First-principles data

amorphous indium gallium zinc oxide with an atomic ratio of In:Ga:Zn = 3:2:1, O atom (bonded to 2 In, 1 Ga and 1 Zn; 3.22 Å from the defect) at an O vacancy (charge +2; the missing O was bonded to 1 In, 2 Ga and 1 Zn; nearest metals Zn at 2.4 Å, Ga at 2.5 Å, In at 2.8 Å, Ga at 2.9 Å and Ga at 3.5 Å) by r²SCAN (remark: such values missed their lab check; a learned potential made the glass) -> ¹⁷O QCC (C_Q) -2.90 MHz, ηQ 0.72
alpha-Al2O3, pair made of nitrogen at the oxygen position and carbon at the oxygen position (N_O–C_O), charge +2, C1 symmetry, local vibrational mode: the 2nd highest of 2 by PBEsol at r2SCAN's lattice (remark: its lab check passed, but had no case like this; may lie within the host's longitudinal optical band) -> harmonic vibrational frequency 885 1/cm
zinc-blende BP (F-43m), Na on B's site, charge +1, 1 unpaired electron, Na relaxed off the site, no free-carrier scattering, 1e20 defects/cm³ by r2SCAN + T-matrix and Boltzmann transport (remark: this method missed its lab check on dopants that give free carriers; leaves out scattering by the defect's spin or reorientation; rough, as its spin state depends on the k-points; rough, as an atom is too loosely held to be harmonic; its structure depends on the supercell's size) -> average inverse phonon lifetime due to defects at 1.5 THz 220 ns⁻¹, average inverse phonon lifetime due to defects at 2 THz 20 ns⁻¹, average inverse phonon lifetime due to defects at 3 THz 86 ns⁻¹, average inverse phonon lifetime due to defects at 4 THz 18 ns⁻¹, average inverse phonon lifetime due to defects at 6 THz 100 ns⁻¹, average inverse phonon lifetime due to defects at 8 THz 140 ns⁻¹
aqueous cleavage of the Ge-O bond of Ge(GeH3)3-OH (a cluster model of germanium) by F⁻, associative pathway, 3 additional explicit waters, etchant concentration 1 mol/L by r2SCAN-D4/SMD//B3LYP-D4 (remark: this method missed its lab check; rough, as its top isn't a saddle) -> log10 k (Eyring, per bond, k in s⁻¹, 25 °C, 1 M etchant) 0.0
anatase TiO2 supercell of 8 formula units with 1 Nd and 1 Ta substituting for Ti, lowest-energy configuration found, zero stress, space group P1, axes of the ideal anatase cell with a ≤ b by DFT-LDA (remark: the same calculation in r2SCAN+rVV10 missed its lab check; the cell is polar, so this may be a frozen ferroelectric's response) -> ratio of the soft-mode dielectric strength to the ionic permittivity along a 0.17, relative contribution of the soft mode to the lattice dielectric constant along c 0.12
BH3* → BH2* + H* on Mo(321) precovered with 7.2 Br/nm², surface cell area 1.11 nm² by harmonic transition-state theory on rev-vdW-DF2 (remark: this method missed its lab check on clean surfaces' barriers) -> log10 of the forward rate constant in s⁻¹ at 200 °C 13.0, log10 of the forward rate constant in s⁻¹ at 300 °C 13.1, log10 of the forward rate constant in s⁻¹ at 400 °C 13.1, lg(k_rev/s⁻¹) at 300 °C, site-normalised, unit coverages 8.1
V_N–O pair near the SiO2/GaN heterointerface on the polar faces, distance from interface 2 5.9 Å, within GaN, (000-1) N-face in contact with SiO2 by HSE (remark: one site in one model; not checked against measurements) -> reaction energy ΔE of passivation by atom exchange with O2 molecules, for a Fermi level in the middle of the GaN band gap (ΔE < 0 if exothermic) -5.15 eV, passivation reaction energy (negative if exothermic) from H2O, releasing H2 (Fermi level at mid-gap of GaN) -2.54 eV
adsorbate-free MgO(100), ordered monolayer of the alcohol C8H18O (R-OH → RO* + H*, R = octyl, H* on a surface anion), areal density 3.25 nm⁻², 2-molecule supercell by r2SCAN+rVV10 on rev-vdW-DF2 geometries (remark: this kind of calculation missed its lab check; such changes were mostly too negative; protons moved, so the layer isn't quite the equation's product) -> coating-induced vacuum level shift without band bending -0.06 eV
OH adsorbed on Ir(111) precovered with 1.9 (Cp) per nm², 1.61 nm² cell by RPBE//rev-vdW-DF2 (remark: the same calculation in rev-vdW-DF2 missed its lab check on clean surfaces; the layer has a lower arrangement that the search missed; the clean surface's cell may differ in width) -> ΔΔE_ads vs. clean surface (positive = weaker binding) -0.07 eV
the reaction SiH3Cl* → SiH2Cl* + H* on Si-terminated CoSi2(111) precovered with 3.6 CO per nm², 1.12 nm² cell by RPBE//rev-vdW-DF2 (remark: DFT didn't follow the whole path; the reactant is unbound in this method, so this means little) -> activation energy (Ea) relative to the adsorbed reactant state 0.86 eV
Si(111), with one OH on each top Si atom, ordered monolayer of the aminosilane C22H49NSi (O-H* + R-SiMe2(NMe2) → O-SiMe2R* + HNMe2, R = octadecyl) by BEEF-vdW on rev-vdW-DF2 geometries (remark: this kind of calculation missed its lab check) -> coverage Γ of lowest E per molecule (tested at 2.23, 2.61 and 3.13) 2.23 molecules/nm²
O vacancy with added H and Cl near the interface of SiO2 on Si0.75Ge0.25(001) strained to Si, distance from interface 1 into the Si0.75Ge0.25: 0.3 Å by HISS (remark: one site in one model; not checked against measurements) -> passivation reaction energy (negative if exothermic) exchanging atoms with H2 molecules and Cl2 molecules at a Fermi level at mid-gap of Si0.75Ge0.25 -2.08 eV, passivation reaction energy (negative if exothermic) from HCl (Fermi level at mid-gap of Si0.75Ge0.25) -1.06 eV
monoclinic ZrO2 (P21/c), pair made of a vacant oxygen site and niobium at the zirconium position (Vac_O–Nb_Zr), charge -1, spin 1, on the O site with 4 Zr at a mean 2.21 Å, about C1 symmetry, nucleus: Zr with 6 O at 2.01 to 2.32 Å, 3.3 Å from the atom with the most spin by DD-PBE0 on HSE06 geometries -> Voronoi atomic spin population ρ -0.007 electrons
outward diffusion of N at the stepped Rh(211) surface, the most weakly bound atom of an adsorbed layer of 5.6 N atoms/nm² (4 per cell), with the others left on the surface, from its most stable site 2.15 to 4.3 Å deep to that up to 2.15 Å deep by r2SCAN+rVV10 on rescaled rev-vdW-DF2 geometries (remark: not checked against measurements; the slab may have a lower magnetic state; not the effective barrier, as the route passes a lower minimum that would trap the atom) -> saddle-point energy relative to the initial site, ZPE not included 1.11 eV
amorphous indium gallium zinc oxide with an atomic ratio of In:Ga:Zn = 2:3:1, Ga atom (with a share of the trapped electrons; neighbours O at 1.85, 1.95 and 2.01 Å; nearest metal In at 2.55 Å; 2.34 Å from the defect) at an O vacancy holding one H (charge -1; as H on metal; the missing O was bonded to 2 In, 1 Ga and 1 Zn; nearest metals In at 1.7 Å, Zn at 2.2 Å, Ga at 2.3 Å, In at 3.1 Å and Ga at 3.4 Å) by HSE06 on r2SCAN geometries (remark: such values missed their lab check; a learned potential made the glass; it may ionize in a larger cell; metals trap two of the electrons, and in HSE06 such forms are almost never as stable as charge +1) -> ⁷¹Ga quadrupole coupling constant (C_Q) -28.0 MHz, ηQ 0.41
ordered Hf0.5Zr0.5O2 (P-1), scandium at the hafnium position (Sc_Hf), alloy with ordered site occupancies, growth conditions best suited to forming the defect, μ_Sc − μ_Sc(elemental) = -8.01 eV, μ_Hf − μ_Hf(elemental) = -9.21 eV by r2SCAN with HSE06 band edges (remark: not checked against measurements) -> formation energy at the VBM for charge state +1 0.93 eV, formation energy at the VBM for charge state -1 2.50 eV, formation energy for EF in the middle of the band gap -0.19 eV
In2O3(111) (bixbyite, clean surface), surface In atom (bonded to 5 O, and to Cl of the adsorbate; 1.1 Å below the adsorbate-free surface's top heavy atom; one of 3 alike) beside reacted ZrCl4 (split into Cl3Zr (on In and O) and Cl (on In)), at a coverage of 0.56/nm² by PBEsol ΔSCF on r2SCAN+rVV10 geometries (remark: its lab check passed, but had no case like this; other products may be lower) -> ΔEB(In 3d5/2) relative to the substrate line 0.42 eV
α-quartz SiO2 (P3221), pair made of interstitial sodium and germanium at the silicon position (Na_i–Ge_Si), total magnetic moment 1 μB for q = 0 and 0 μB for q = -1, metastable configuration at q = -1 by DD-r2SCAN (remark: one charge is never the lowest (negative U); such values missed their lab check) -> free-to-bound emission linewidth at 0 K (electron capture in charge state 0) 0.73 eV, photoluminescence linewidth at 0 K for recombination of a valence-band hole with the defect in charge state -1 0.71 eV
H-decorated O vacancy near the Al2O3 interface on the As-terminated In0.5Ga0.5As(001) surface, 1.8 Å from the upper As-terminated (001) face of In0.5Ga0.5As, interface 1, into amorphous Al2O3 by HISS (remark: one site in one model; not checked against measurements) -> binding energy of H relative to a free H atom (positive if bound), charge state 0 before and after binding 2.41 eV, binding energy of H relative to a free H atom (positive if bound), charge state -1 before and after binding 3.33 eV, binding energy relative to an isolated H atom (positive if bound) with the Fermi level at the valence band maximum of In0.5Ga0.5As 3.26 eV, energy gain on capture of a neutral H atom from vacuum (Fermi level at the centre of the In0.5Ga0.5As gap, positive if exothermic) 2.84 eV, BE w.r.t. free H atom (positive = bound, EF at In0.5Ga0.5As CB edge) 2.71 eV
gas-phase abstraction Rh(EtCp)(chd) + OH → Rh(cyclo[C(CHCH3)CHCHCHCH])(chd) + H2O, chd: 1,3-cyclohexadiene by ωB97X-D3(BJ) -> length of the first reactant's carbon–hydrogen bond undergoing reaction 1.10 Å, MBO of the reacting C–H bond in reactant 1 0.94, first reactant's Hirshfeld charge on rhodium 0.33 e, first-reactant Hirshfeld net charge on the reacting C -0.07 e
monoclinic HfO2 (P21/c), Sc on Hf's site next to Y on Hf's site, charge -1, spin 1/2, about C1 symmetry, nucleus: Sc with 7 O at 2.06 to 2.26 Å, part of the defect, 2.15 Å from the atom with the most spin by PBEsol on HSE06 geometries (remark: not checked against measurements; this charge is never the stable one) -> CQ(⁴⁵Sc) 5.73 MHz
gas-phase dissociative ionization e⁻ + Pt(CO)3(py) → Pt(CO)2(py) + CO⁺ + 2 e⁻, py: pyridine by r2SCAN-D4//ωB97X-D3(BJ) (remark: not checked against measurements) -> thermochemical reaction threshold ΔE(0 K) 14.72 eV
WOCl4* dissociation to WCl4* + O* on the (112) face of Si-terminated tetragonal WSi2 carrying 3.2 N(CH3)2 per nm², surface cell area 1.24 nm² by RPBE//rev-vdW-DF2 (remark: the barrier may be far too high, as the path may not begin at the reactant's lowest pose; the surface itself rearranges; the path may rise further; any barrier to entering the layer is left out; only an estimate, as no saddle converged) -> apparent activation barrier, referenced to the gas-phase reactant 1.24 eV
gaseous K4(OSiMe3)4 in the saturated vapor over solid K4(OSiMe3)4, crystal of discrete molecules packed in F-43c, 2 f.u. in the primitive cell by r2SCAN+rVV10//rev-vdW-DF2 (remark: the same calculation in rev-vdW-DF2 missed its lab check on differences between like compounds; melting and decomposition are ignored) -> mole fraction at the temperature giving a vapor pressure of 1 Torr 1